Computed values

optB88-vdW//rev-vdW-DF2 predicts that Al(C2H5)2(CH3O)* on Al-terminated Al3Ta(110) (remark: the same calculation in rev-vdW-DF2 missed its lab check on binding energies; some starts fell apart, so it may be short-lived) has a harmonic free energy of adsorption at 10 Pa and 200 °C of -0.67 eV, a harmonic free energy of adsorption at 10 Pa and 300 °C of -0.37 eV and a harmonic free energy of adsorption at 10 Pa and 400 °C of -0.06 eV.
PBE0-D3(BJ) gives gaseous Al(C2H5)I2 an aluminum-carbon bond length (central atom to ligand atom) of 1.945 angstrom, an aluminum-iodine bond length (central atom to ligand atom) of 2.472 angstrom, a partial charge on the central Al from intrinsic atomic orbitals of 0.70 e and a net Bader charge on the Al center of 2.18 e.
DFT-PBEsol predicts that the anatase polymorph of TiO2 with 2 O-site vacancies and substitution of 4 Ti by Al per 12 formula units (single SQS, zero stress, space group P1, ideal anatase axes with a ≤ b) (remark: not checked against measurements) has an a-axis lattice constant of 3.499 angstrom, a unit cell parameter b of 3.824 angstrom, a c lattice parameter of 9.967 angstrom, a volume per formula unit of 33.12 Å³ and a maximum absolute deviation of the lattice angles α, β, γ from 90° of 6.5 °.
transition-state theory on rev-vdW-DF2//r2SCAN+rVV10 gives the reaction MoCl5 → MoCl4* + Cl* at a full inhibitor layer of benzenethiol (bound by PhSH → C6H5* + S* + ½ H2; 2.0 per nm²), less one molecule per cell, on clean Mo(110) (1.54 nm² surface unit cell, gas-phase pressure of 10 Pa) (remark: not checked against measurements; from a constrained structure, not a true saddle; other bonds change too; the product can fall back, so it assumes a further step that takes 1 s; with estimated vibrations) a log10(r_net / s⁻¹) per site at 250 °C, competing reactions neglected of 3.7, a log10(r_net / s⁻¹) per site at 400 °C, competing reactions neglected of 3.0 and a log10(r_net / s⁻¹) per site at 550 °C, competing reactions neglected of 2.4.
rev-vdW-DF2//r2SCAN+rVV10 predicts that the reaction Si2H6(g) + H* → Si2H5* + H2(g) (exchange with a surface group; the molecule's Si atom gives one of its own H atoms to the leaving group, and takes the surface's) at a surface Ge atom next to Si on hydrogen-passivated silicon (001) surface with 2×1 periodicity (slab model with a 2.36 nm² lateral cell) (remark: not checked against measurements) has a transition-state energy relative to the adsorbed state of 2.09 eV, a transition-state energy relative to the separated reactants of 1.74 eV, a backward barrier from the adsorbed products of 2.27 eV and a max(E_j − E_i) over all states i and later states j of the reaction path, including the desorbed state of 2.09 eV.
HSE06 (partly with r2SCAN force constants) + Boltzmann transport (3- and 4-phonon and isotope scattering) predicts that GaAs (gallium(III) arsenide) (calculated under the RTA at a temperature of 300 K) has a frequency up to which the spectral thermal conductivity integrates to 10% of κ_lat of 0.56 THz, a frequency up to which the spectral thermal conductivity integrates to 50% of κ_lat of 1.8 THz and a frequency up to which the spectral thermal conductivity integrates to 90% of κ_lat of 4.0 THz.
DD-PBE0 on HSE06 geometries gives the H–Ti complex (H_i–Ti_Si) in β-silicon nitride (charge 0, spin 1/2, about Cs symmetry, nucleus: Ti with 5 N at 1.91 to 2.54 Å and 1 H at 2.32 Å, part of the defect and with the most spin) (remark: transition-metal guests' couplings missed their lab check; much of the isotropic part may be the PAW potential's error; the orbital term is left out, and may be large) an isotropic hyperfine parameter a for ⁴⁷Ti of 39.9 MHz.
LAK on r2SCAN geometries gives a Ga atom (bonded to 4 O; to 5 O without the defect; 2.05 Å from the defect) at an O vacancy holding one H (charge -1; as H on metal; the missing O was bonded to 2 Ga and 1 Zn; nearest metals Zn at 1.4 Å, Ga at 1.4 Å, Ga at 2.0 Å, Zn at 3.4 Å and Zn at 3.7 Å) in amorphous InGaZnO4 (cooled at 3 K/ps) (remark: such values missed their lab check; a learned potential made the glass; it may ionize in a larger cell; metals trap two of the electrons, and in HSE06 such forms are almost never as stable as charge +1) a nuclear quadrupole coupling constant C_Q of ⁷¹Ga of -26.7 MHz.
r2SCAN+rVV10 predicts that Cu_S defect in a free-standing 2H-WS2 monolayer (remark: not checked against measurements) has a formation energy when neutral (from fcc Cu and α-S) of 4.13 eV.
rev-vdW-DF2 gives the reaction NiF* → Ni* + F* on Ni-terminated δ-Ni2Si(100) (axes b < a < c) (remark: this method puts whole depositions too far uphill) a reaction energy for separately adsorbed reactants and products of -0.61 eV.
optB88-vdW//r2SCAN+rVV10 predicts that the reaction Hf(NMe2)4 → Hf(NMe2)3* + NMe2* (Hf(NMe2)4 = tetrakis(dimethylamido)hafnium) at a full inhibitor layer of 3-hexyne (bound by hexyne → C6H9* + ½ H2; 3.2 per nm²) on clean Ru(0001) (1.57 nm² of surface per supercell) (remark: not checked against measurements; from a constrained structure, not a true saddle) has a transition-state energy relative to the separated reactants of 2.63 eV, a ΔE‡ (from the adsorbed state) of 3.70 eV and a TS energy on the inhibited surface relative to that on the uninhibited surface, each at its best site of 5.19 eV.
transition-state theory on ωB97M-V//r2SCAN+rVV10 predicts that triethylaluminium adsorbed on a full inhibitor layer of (dimethylamino)trimethylsilane (bound by SiMe3(NMe2) + H* → SiC3H9* + C2H7N; 2.8 per nm²), less one molecule per cell, on amorphous SiO2 film surface with an areal OH density of 4.1/nm² (1.45 nm² of surface per supercell) (remark: not checked against measurements; one patch of a glass that a learned potential made; the slab has a lower form; with estimated vibrations) has an activation energy for molecular desorption from the Arrhenius equation at 250 °C of 1.10 eV, a log10 of the first-order rate constant for molecular desorption in s⁻¹ at 150 °C of 6.4, a log10 of the first-order rate constant for molecular desorption in s⁻¹ at 250 °C of 8.9 and a log10 of the first-order rate constant for molecular desorption in s⁻¹ at 350 °C of 10.6.
r2SCAN+rVV10 gives one N2 molecule in sp²-hybridized amorphous BN (lowest-energy interstitial site of one cell, centre 3.06 Å from the nearest pristine host atom, shortest nonbonded contact N···N 3.09 Å) (remark: not checked against measurements; the glass is a bond-switching model; for the intact gas, which may also react with the glass) an energy of solution from the gas phase (negative if energetically favourable) of -0.34 eV and a ZPE correction to E_sol of 0.03 eV.
r2SCAN with semicore states gives an O atom (bonded to 1 In, 1 Ga and 1 Zn at 1.82 to 2.05 Å) in amorphous In-Ga-Zn oxide (In:Ga:Zn = 2:2:1) (defect-free, quenched sample 7) (remark: such values missed their lab check; a learned potential made the glass) a ¹⁷O quadrupole coupling constant (C_Q) of 4.72 MHz.
one-shot HSE06 on r2SCAN+rVV10 orbitals and geometries predicts that a freestanding Hf0.5Zr0.5O2 membrane with (100) faces and 16 cation layers, derived from the tetragonal P42/nmc polymorph (clean slab, Hf and Zr on alternating planes, indexed to a 3.6 × 3.6 × 5.2 Å bulk cell) (remark: not checked against measurements; the k-mesh can miss a band edge) has an electron affinity from the bulk CBM, averaged over both surfaces of 0.88 eV.
transition-state theory on ωB97M-V//r2SCAN+rVV10 gives the reaction O-H* + GeH4 → O-GeH3* + H2 on amorphous Al2O3 film surface with an areal OH density of 7.2/nm² (1.11 nm² surface unit cell, gas-phase pressure of 10 Pa) (remark: r2SCAN+rVV10 missed its lab check on sticking probabilities; a higher saddle may lie on the way; a lower path may exist; one patch of a glass that a learned potential made; other bonds change too; the slab has a lower form) a log10 k_r (reverse reaction, k_r in s⁻¹) at 250 °C of -6.9 and a decadic logarithm of the reaction probability per incident molecule at 250 °C of -17.8.
ωB97X-D3(BJ) gives gaseous Mo(cyclo[NSiH2NHSiH2])Cl4 a molecular dipole moment of 6.30 D.
collision-limit rate theory on CCSD(T)//ωB97X-D3(BJ) gives the insertion channel of the gas-phase SiCl2 + ScCl3 reaction leading to Sc(SiCl3)Cl2 (remark: the same calculation in ωB97M-V missed its lab check on rates; no saddle was found, and the real rate may be far lower; may be far slower at low pressure) a log10 of the upper-bound bimolecular rate constant in cm³/(molecule·s) at 100 °C (high-pressure limit) of -9.5, a log10 of the upper-bound bimolecular rate constant in cm³/(molecule·s) at 200 °C (high-pressure limit) of -9.5, a log10 of the upper-bound bimolecular rate constant in cm³/(molecule·s) at 300 °C (high-pressure limit) of -9.5 and a log10 of the upper-bound bimolecular rate constant in cm³/(molecule·s) at 400 °C (high-pressure limit) of -9.4.
ωB97M-V/SMD//B3LYP-D4 gives the second intermediate in the aqueous cleavage of the Si-O bond of Si(OH)3-OAl(OH)2(H2O) (a cluster model of a silicate of Al) by HF2⁻ (3 further explicit waters, etchant at 1 mol/L, associative path; at this point: adduct) a bond order (Wiberg) of the Si–O linkage to the departing fragment of 0.44, an IAO-derived charge of the silicon center of 1.92 e, an IAO-derived partial atomic charge on the O being displaced of -0.89 e and a new-bond Si–F Wiberg index of 0.49.
ωB97M-V//ωB97X-D3(BJ) gives electron-impact cracking of RuOBr4 gas to RuBr4⁺ + O + 2e⁻ (remark: not checked against measurements) a thermochemical threshold at 0 K of 12.29 eV.
r2SCAN+rVV10 predicts that single-layer SnS with the SnS structure (at -2% biaxial strain, uniform polarization reversal at fixed lattice, s is the path length over all atoms) (remark: not checked against measurements) has a relative energy at path length s = 0.12 Å (initial state taken as zero) of 14.8 meV per 4-atom cell, a relative energy at path length s = 0.26 Å (initial state taken as zero) of 50.2 meV per 4-atom cell, a relative energy at path length s = 0.38 Å (initial state taken as zero) of 63.7 meV per 4-atom cell, a relative energy at path length s = 0.47 Å (initial state taken as zero) of 60.0 meV per 4-atom cell and a relative energy at path length s = 0.6 Å (initial state taken as zero) of 54.1 meV per 4-atom cell.
rev-vdW-DF2//r2SCAN+rVV10 gives BuSH adsorbed on bare Ge(100), with buckled dimers (p(2×2)) (intact molecule, surface coverage 0.78 nm^-2) (remark: the same calculation in r2SCAN+rVV10 missed its lab check) an energy of adsorption, negative when adsorption is favorable of -1.09 eV.
r2SCAN-D4//ωB97X-D3(BJ) gives the gas-phase silylation MoO2Cl2 + SiHCl3 → MoO2(SiCl3)Cl + HCl (remark: not checked against measurements; a species has a lower, rearranged form) an enthalpy change from reactants to products at 298 K of 126.1 kJ mol⁻¹.
B2GP-PLYP-D3(BJ)//ωB97X-D3(BJ) gives the gas-phase dissociative ionization e⁻ + EtPO3H2 → PO(OH)2⁺ + C2H5 + 2 e⁻ (parent molecule: ethylphosphonic acid) (remark: not checked against measurements) a thermochemical threshold at 0 K of 11.85 eV.
DFT-r2SCAN predicts that Mg at the Σ11 (113)[1-10] symmetric tilt grain boundary of fcc Al (on the most open Al site of the GB, 1 solute/0.93 nm²) (remark: this method missed its lab check) has an E_seg relative to a substitutional site in bulk Al (negative if bound) of -0.13 eV.
DFT (LDA) gives rutile-phase TiO2 containing 2 In in place of Ti and 2 F in place of O per 8 formula units (lowest arrangement found, stress-free, space group Amm2, the ideal rutile cell's axes a ≤ b) (remark: not checked against measurements; undoped rutile TiO2 comes out much too soft; includes local shifts around the defects) an average Ti polar off-centering along a of 0.042 angstrom, a mean polar off-centring of titanium along the b axis of 0.042 angstrom, a mean polar off-centring of titanium along the c axis of 0.000 angstrom and an ionic contribution to the polarization based on formal charges of 6.4 μC cm⁻².
RPBE//rev-vdW-DF2 predicts that the reaction Ir(EtCp)(chd)(g) + 35/2 H2(g) → Ir(s) + 13 CH4(g) (chd: 1,3-cyclohexadiene) (remark: this method missed its lab check, putting depositions too far uphill) has a reaction energy from total electronic energies of -15.87 eV, a reaction Gibbs energy at 200 °C with all gaseous species at partial pressures of 1 bar of -11.07 eV, a reaction Gibbs energy at 300 °C with all gaseous species at partial pressures of 1 bar of -10.60 eV and a reaction Gibbs energy at 400 °C with all gaseous species at partial pressures of 1 bar of -10.06 eV.
LAK + Landauer transport predicts that the (111)/(110) interphase boundary between fcc rhodium and CsCl-structure RuSi (stacking listed from the bottom, 15:8 coincidence supercell, up to 1.1% strain, close-packed rows aligned) (remark: the same calculation in r2SCAN missed its lab check on sharp joins of pure metals; an idealized interface) has a specific resistance of 3.52 fΩ m², a mean probability of electron backscattering into the lower Rh for incidence from that side of 91.0 %, an average reflection probability of electrons arriving from the overlying RuSi of 50.7 % and an areal Landauer conductance of 0.2011 ×10¹⁵ S/m².
rev-vdW-DF2//r2SCAN+rVV10 gives the reaction Si2H6(g) → SiH3* + SiH3* (dissociative adsorption; SiH3 goes to the Ge atom and SiH3 to the Sn atom) at the two atoms of one dimer (bare Ge and bare Sn) on Ge(001)-(2×1) with all other surface sites capped by H (slab model with a 2.56 nm² lateral cell) (remark: r2SCAN+rVV10 missed its lab check on barriers) a transition-state energy relative to the adsorbed state of 0.40 eV, a transition-state energy relative to the separated reactants of 0.00 eV, a reverse activation energy of 1.42 eV and an overall activation energy, largest rise from any state to a later one of 0.40 eV.
ωB97X-D3(BJ) predicts that gaseous OsO4 (name: osmium tetroxide) has an Os–O distance (center to ligand) of 1.685 angstrom, a minimum bond angle θ(O–Os–O) of 109 ° and a ∠(O–Os–O)_max of 110 °.
ωB97M(2)//PBE0-D3(BJ) gives the gas-phase reaction Ru(EtCp)Me(CO)2 + SiH4 → Ru(EtCp)H(CO)2 + SiH3Me (remark: not checked against measurements) a reaction enthalpy change, ΔH_rxn (298 K) of -63.0 kJ mol⁻¹.
ωB97M-V//ωB97X-D3(BJ) predicts that the gas-phase dissociation Si(NH2)(NMe2)⁺ → Si(NMe2)⁺ + NH2 (remark: not checked against measurements) has a D(0 K) of 2.54 eV.